PET-OMat-S (machine-learned potential) gives Ca3SnGe5P6 [Cm] (remark: doubtful: it includes the strain energy of another functional's geometry) an alloy formation enthalpy from the R-3m parent compounds CaGe2P2 and CaSn2P2 of 6.826 meV/atom.